Calculated properties

gaseous Ru(CO)4(PMe3), name: tetracarbonyl(trimethylphosphine)ruthenium by ωB97M-V without VV10//ωB97X-D3(BJ) → dipole moment 5.01 D
gaseous TiOF, name: fluorooxotitanium by ωB97M-V without VV10//ωB97X-D3(BJ) → dipole moment 4.55 D